r2SCAN+D4 predicts that ordered GaSe0.5S0.5 (P-3m1) has a lowest optical phonon frequency at Γ of 19 cm⁻¹, a highest optical phonon frequency for q → 0 including the nonanalytic term of 343 cm⁻¹ and a largest principal static dielectric constant of 9.86. r2SCAN with independent particles and G0W0's gap, at long wavelengths predicts that ordered MgTe0.75Se0.25 (Pmn2_1) (gap: G0W0, wavelength: 589, thickness: 30) has a static refractive index in the independent-particle approximation of 2.12 and an independent-particle birefringence Δn in the long-wavelength limit of 0.016. r2SCAN+rVV10 gives BeCdGe2As4 (I-42m) a net magnetic moment μ of 0.00 μB/atom. r2SCAN+rVV10 gives Ba2GeAs2 (P2_1/c) a volume per atom of 31.2 Å3/atom. r2SCAN predicts that Sc2CdN (Pmmn) has a volume per atom of 16.7 Å3/atom. r2SCANh predicts that AgScSe2 (P212121) has a net magnetic moment μ of 0.00 μB/atom. r2SCAN predicts that ScCuSrS3 (Cmcm) has a net magnetic moment μ of 0.00 μB/atom. HSE06 gives Ca2ZnAsN (P4/mmm) a net magnetic moment μ of 0.00 μB/atom. r2SCAN predicts that the (10-10) surface of InTi3N2 (P63/mmc) has a vacuum work function of 3.55 eV. r2SCAN gives LiNbO3-type zinc tin trioxide (remark: without LO-TO splitting) a highest-frequency Γ mode without LO–TO splitting of 699 cm⁻¹. a model fitted to full electron-phonon transport (PBEsol, on bands fitted to HSE06's, with spin-orbit coupling) predicts that Zn2GeSe4 (I-42m) has a maximum p-type power factor (direction-averaged, from a model fitted to full matrix elements) of 8.6 μW/(cm K²). perturbation theory (r2SCAN+U) gives CdCu2O4 (I4_1/a) a clamped-ion permittivity ε∞ used for AMSET transport calculations of 9.5. r2SCAN predicts that Sc4ZrN5 (I4/mmm) has a B0 of 225 GPa. GW (G0W0@r2SCAN) gives AlGeO3 (P-31m) (start: r²SCAN) a calculated band-gap energy of 6.24 eV. r2SCAN gives ScZrN2 (P4/mmm) a modulus of rigidity of 179 GPa and a modulus of elasticity in tension of 431 GPa. HSE06 predicts that Nb4CaO10 (P1) (temperature: 300) has a maximum directional lattice thermal conductivity κ_lat at T = 300 K (BTE with HSE06 force constants) of 3.57 W/m·K, a directionally averaged lattice thermal conductivity κL of the isotopically pure crystal at 300 K from the HSE06 phonon BTE of 3.21 W/m·K, a relative weight of the four-phonon channel in the scattering of phonons that carry heat, from HSE06-based Boltzmann transport at 300 K of 11.6 %, a HSE06 BTE mean free path Λ50 at 50% thermal conductivity accumulation at 300 K of 17.3 nm, a BTE-calculated a-axis lattice thermal conductivity κL at T = 300 K at the HSE06 level of 3.40 W/m·K and a κL along b at 300 K (BTE, HSE06) of 3.53 W/m·K.